Q: What does hybrid DFT (HSE06) give for Au on W's site in 2H-WSe2 (space group P63/mmc) (remark: spin-orbit coupling matters here, and is left out; less sure for a partly filled d or f shell)?
A: The (+/0) donor level above the valence band is 0.23 eV, the (+/0) donor level below the conduction band is 1.29 eV, the (0/−) acceptor level above the valence band is 0.88 eV and the (0/−) acceptor level below the conduction band is 0.64 eV.

Task: estimate the PBEsol on HSE06 geometries result for a Si dangling bond (backed by three Si, a model of the Pb1 centre) (charge -1; 0.7 Å into the Si from the interface; nearest its centre are Si at 0.0 Å, Si at 2.3 Å and Si at 2.3 Å) in a stack of SiO2 on (001) silicon (model 3) (remark: atoms' shifts narrowly missed their lab check; one small model of the interface).
Answer: defect-induced initial-state Si 2p core-level shift for one atom 0.0 Å from the defect center -1.09 eV, mean initial-state Si 2p core-level shift (CLS) in binding energy due to the defect for 3 atoms at 2.3 Å from its centre -0.51 eV, initial-state ΔBE(O 1s) due to the defect (single atom, lower ΔBE of 2 site types 3.2 Å from defect center) -0.55 eV, initial-state ΔBE(O 1s) due to the defect (single atom, higher ΔBE of 2 site types 3.2 Å from defect center) -0.42 eV, defect-induced initial-state O 1s core-level shift for one atom 3.3 Å from the defect center -0.41 eV and defect-induced initial-state O 1s core-level shift for one atom 3.4 Å from the defect center -0.51 eV

Q: What does PBE0-D3(BJ) on r2SCAN+rVV10 geometries give for the reaction Ga-O + H2 → Ga-H + H-O of one molecule with one Ga-O bond in non-crystalline InGaZnO4 (at one 2.13 Å bond picked for a low transition state, with the attacked Ga bonded to 5 O, and the leaving O to 2 Zn, 1 In and 1 Ga at angles of 93°, 121° and 129° to the bond) (remark: a learned potential made the glass; reducing the cations instead may be far more favourable)?
A: The computed electronic gap of the cell at k = 0 in the transition state (TS) is 3.23 eV and the computed cell bandgap at the Γ point after the reaction is 3.05 eV.

Q: What does r2SCAN-D4//ωB97X-D3(BJ) give for the gas-phase dissociative ionization e⁻ + [GaBr3]2 → GaBr3⁺ + GaBr3 + 2 e⁻ (remark: not checked against measurements)?
A: The 0 K thermochemical limit for the reaction is 11.12 eV.

Task: estimate the RPBE//rev-vdW-DF2 result for O* + HCl* → Cl* + OH* on Mo(321) (remark: a lower minimum lies just before the saddle; no saddle was found on the path; the top lies below the separated reactants or products).
Answer: activation energy along the proposed path, from separately adsorbed reactants -0.28 eV

Task: estimate the ωB97M-V//ωB97X-D3(BJ) result for e + RhOI → I + RhO+ + 2e (dissociative ionization, gas phase) (remark: not checked against measurements).
Answer: 0 K thermochemical limit for the reaction 10.71 eV

Q: What does PBE0-D3(BJ) on r2SCAN+rVV10 geometries give for the reaction Si-C + NH3 → Si-NH2 + H-C of one molecule with one Si-C bond in amorphous organosilicate dielectric (SiCOH) with a CH2 bridge fraction of 0.25 (model composition Si32C16O48H32) (scission of one 1.86 Å bond chosen for its low-lying transition state, with 2 O and 2 C around the attacked silicon and 2 H and 2 Si around the leaving carbon, whose other bonds lie 105°, 106° and 126° from it) (remark: the same calculation in r2SCAN+rVV10 missed its lab check on reaction energies; the glass is a bond-switching model)?
A: The ΔrE relative to the infinitely separated molecule and glass, negative if exoergic is -0.37 eV.

Q: What does transition-state theory on optB88-vdW//r2SCAN+rVV10 give for the reaction MoCl5 → MoCl4* + Cl* at a full inhibitor layer of acetic acid (bound by AcOH → C2H3O2* + H*; 3.2 per nm²) on bare C54-TiSi2(001) (1.57 nm² cell, gas at 10 Pa) (remark: not checked against measurements; an unconfirmed saddle; other bonds change too; the slab has a lower form; with estimated vibrations)?
A: The log10 of the rate constant of the reverse reaction in s⁻¹ at 400 °C is 0.4.

Q: What does hybrid DFT (HSE06) give for a Si vacancy near the Si3N4/Si(001) interface (2.5 Å into the Si from interface 2, at a site bonded to 4 Si) (remark: one site in one model; shallow levels aren't counted; includes a wider rearrangement of the stack)?
A: The thermodynamically stable charge state across the entire band gap of Si is 0.00 e.

Task: estimate the RPBE//rev-vdW-DF2 result for the elementary step NH3(ads) + F(ads) → NH2(ads) + HF(ads) on the Si-terminated (10-12) surface of TaSi2 (remark: the saddle is mainly another motion than the bond's breaking).
Answer: activation barrier from reactants adsorbed at infinite separation 1.17 eV

Task: estimate the r2SCAN with HSE06 band edges result for an Ag atom occupying a La lattice site (Ag_La) in A-lanthanum oxide.
Answer: zero-phonon line for electron capture in charge state 0 3.37 eV, reorganization energy for electron capture by the q = 0 defect 1.26 eV, ⟨ħω⟩ (e⁻ capture, initial q = 0) 62 meV, Huang–Rhys factor (lower bound) for electron capture in the 0 charge state 20.1, classical barrier height Eb for radiationless electron capture at defect charge 0 0.89 eV and PL FWHM (300 K, electron capture, initial charge 0) 0.72 eV

Q: What does HSE06 ΔSCF on r2SCAN+rVV10 geometries give for a surface Hf atom (bonded to 5 F and 4 O; 2.1 Å below the surface's top heavy atom; one of 3 alike) of fluorinated monoclinic HfO2(-111), with 18.3 F per nm² (remark: its lab check passed, but had no case like this; the surface is metastable, as it has a lower form; less sure for a transition metal in a compound)?
A: The ΔEB(Hf 4f7/2) relative to the substrate line is 1.40 eV.